Simulation summary

Compound & Theory & Remark & E$_{m}$ of the Cd interstitial/interstitialcy along [001] [eV] & E$_{m}$ of the Cd interstitial/interstitialcy along [1-20] [eV] \\
\hline
intergranular diffusion of Cd along the Σ5 (210)[001] symmetrical tilt boundary in fcc Cu & DFT-PBEsol & the same calculation in r2SCAN missed its lab check; may depend on the cell's width & 1.35 & 1.35 \\